First-principles data

| Compound | Symmetry | Case | Theory | Surface energy σ [J m⁻²] |
|---|---|---|---|---|
| Ti4C (titanium carbide) | R-3m | (10-11) facet, 10.3 Å slab | r2SCAN | 2.22 |
| NiAuSn4 intermetallic | P21/c | (001) facet, 13.2 Å slab | r2SCAN | 0.38 |
| TaIrGe | F-43m | (110) surface, 12.6 Å film | PBEsol | 2.63 |
| Ba2NiCu intermetallic | R3m | (11-20) facet, 8.6 Å slab | r²SCAN+rVV10 | 0.64 |